InIr2Zr(100) surface in I4/mmm, No. 139, film 6.4 angstroms in thickness by r²SCAN+D3(BJ)-ATM → density of states within about 0.2 eV of the Fermi level 0.788 states/eV per atom
HfY4N5 in I4/m, No. 87 by DFT (LDA) → density of states within about 0.2 eV of the Fermi level 0.140 states/eV per atom
InMgSr3(001) surface in Cmcm, No. 63, film 8.7 angstroms in thickness by DFT-PBEsol (remark: doubtful) → density of states within about 0.2 eV of the Fermi level 0.845 states/eV per atom
FeYSi in P4/nmm, No. 129 by DFT-r2SCAN → density of states within about 0.2 eV of the Fermi level 0.761 states/eV per atom
AlCaF6(001) surface in Fm-3m, No. 225, film 4.0 angstroms in thickness by r²SCAN-L → density of states within about 0.2 eV of the Fermi level 1.648 states/eV per atom
OsK2CsO4 in I-4m2, No. 119 by r²SCAN+rVV10 → density of states within about 0.2 eV of the Fermi level 0.670 states/eV per atom, spin polarisation near the Fermi level 100 %, largest spin moment on one atom 0.467 μB
AgLa2Sr(110) surface in P4mm, No. 99, film 5.3 angstroms in thickness by HSE03 → density of states within about 0.2 eV of the Fermi level 0.876 states/eV per atom
CaCoMnGe2 in I-4m2 by GAM → density of states within about 0.2 eV of the Fermi level 0.493 states/eV per atom, spin polarisation near the Fermi level 16.74 %, largest spin moment on one atom 3.000 μB
AuPt2Ru in R-3m, No. 166 by DFT-r2SCAN → density of states within about 0.2 eV of the Fermi level 1.006 states/eV per atom, mean Fermi velocity 4.300 10⁵ m/s
Rh5InAl4 in P4/mmm, (110) surface, 8.4 Å film by DFT-r2SCAN → density of states within about 0.2 eV of the Fermi level 0.414 states/eV per atom
CoIr2(001) surface in C2/m, No. 12, film 12.0 angstroms in thickness by r²SCAN+rVV10 → density of states within about 0.2 eV of the Fermi level 1.054 states/eV per atom, spin polarisation near the Fermi level -6.59 %, largest spin moment on one atom 2.113 μB
AgPtY2(110) surface in P4/mmm, No. 123, film 7.4 angstroms in thickness by DFT-PBEsol (remark: doubtful) → density of states within about 0.2 eV of the Fermi level 0.777 states/eV per atom